compound, system, method, remark, result
a-InGaZnO4, "Zn atom (bonded to 5 O; 3.78 Å from the defect) at an O vacancy holding two H (charge 0; as two H on metals; the missing O was bonded to 2 In and 1 Ga; nearest metals In at 2.0 Å, Ga at 2.0 Å, In at 2.9 Å, Ga at 3.6 Å and Ga at 3.9 Å)", LAK on r2SCAN geometries, such values missed their lab check; a learned potential made the glass; includes a lasting rearrangement of the glass, C_Q(⁶⁷Zn) 19.0 MHz
SiMe3(OEt) adsorbed on amorphous SiO2 with 4.1 F per nm², associative (non-dissociative) adsorption at 0.69 nm⁻², r2SCAN+rVV10, "one small patch, and a learned potential made the glass; the surface is metastable, as it has a lower form", energy cost of deforming the surface to its adsorbed geometry 0.04 eV; adsorbate deformation energy 0.05 eV; E_int between the deformed adsorbate and surface -0.74 eV; nonlocal vdW term of the adsorption energy -0.54 eV
reaction Mo(CH2CHCH2)Cp(CO)2* + H* → MoCp(CO)2* + CH3CHCH2* on Mo(111), -, r2SCAN+rVV10//rev-vdW-DF2, "the same calculation in rev-vdW-DF2 missed its lab check; the path may rise further; only an estimate, as no saddle converged", activation barrier with respect to the separately adsorbed reactants 1.08 eV
"a-HfO2 surface, F surface density 6.7 nm⁻²", "ligand transfer F* + Al(C2H5)3 → C2H5* + AlF(C2H5)2, which hands C2H5 to a top Hf atom (originally bonded to 5 F and 1 O), surface unit cell of 1.19 nm²", r2SCAN+rVV10, "one patch of a glass that a learned potential made; the surface is metastable, as it has a lower form", length of the newly formed C-Hf bond in the product 2.19 Å
unsupported 6-cation-layer (001) slab cleaved from ferroelectric o-Hf0.5Zr0.5O2 (Pca21), "polar axis c, Hf and Zr in alternate planes, with 1 × (O added as a peroxide) on each face per 26 Å² cell, faces named by its polarization as cut", r2SCAN on r2SCAN+rVV10 geometries, not checked against measurements, parent bulk phase energy with the monoclinic (P21/c) bulk set to zero 55.3 meV per cation
reaction RuO(MeCp)* → RuO* + (MeCp)* on Ru(0001), -, rev-vdW-DF2, this method missed its lab check; DFT didn't follow the whole path, activation energy from the adsorbed reactant 1.13 eV
diamond cubic elemental silicon, "Si vacancy next to a F interstitial defect (V_Si–F_i), charge 0, spin 1/2, about Cs symmetry, nucleus: Si with 4 Si at 2.35 to 2.36 Å, 5.82 Å from the atom with the most spin", HSE06, -, net unpaired spin inside the atomic Voronoi polyhedron 0.019 electrons; s contribution to the site's PAW-sphere spin magnetisation 0.002 electrons; p-projected spin magnetization within the atom's PAW sphere 0.006 electrons; d contribution to the site's PAW-sphere spin magnetisation 0.001 electrons
B4 zinc monoxide, "Nb replacing Zn (Nb_Zn), +3 charge state, 1 × 10²⁰ defects per cm³, excluding scattering by free carriers, isotropic average", PBEsol (partly with r2SCAN force constants) + T-matrix and Boltzmann transport, the same calculation in r2SCAN missed its lab check on dopants that give free carriers; the defect's scattering is probably a little low; the change in the bonds probably reaches beyond the atoms calculated, drop in κ_lat at T = 300 K 49 %; 1/κ_defective − 1/κ_pristine at 300 K 21 m K/kW
cleavage of one Cl atom from adsorbed SiCl2 to form SiCl* and Cl* on the Sc/Si termination of ScSi(010) (axes chosen so that c < a < b), -, RPBE//rev-vdW-DF2, not checked against measurements; the program warned about an electronic state; a bond is so stretched that an adsorbate may be little more than its pieces, ΔE_rxn (species adsorbed separately) -1.27 eV
intermediate species in the vapor-phase oxidative addition RhCl(CO) + SiH4 → RhH(SiH3)Cl(CO), "triplet, with both the old and the new bonds, off the path", ωB97X-D3(BJ), -, relative entropy at 298 K and 1 bar (vs. separated reactants) -121.1 J/(mol K); Rh–H distance for the extra bond between the two reactants 1.93 Å; MBO of the extra Rh–H bond between the two reactants 0.25; Hirshfeld charge of the first reactant fragment -0.10 e; net spin population (α − β) on the first reactant moiety 1.77